First-principles data

[RPBE] K2Ag2PdTe3(001) slab (P4/nmm, no. 129): RPBE molecular adsorption energy of O2 = -0.46 eV
[RPBE] Pd5Cu12As6(10-10) slab (P31m, no. 157): RPBE molecular adsorption energy of O2 = -0.75 eV